Si on S's site in 2H-WS2 (P63/mmc) was studied in r²SCAN+rVV10, where its distance from the Si atom to its nearest neighbour, W (charge -1) equals 2.46 Å and its displacement of the Si atom from the lattice site (charge -1) equals 0.09 Å.